DFT results

Mg2Al2S3Te2 (P-3m1) / sX-LDA / calculated E<sub>gap</sub> 2.62 eV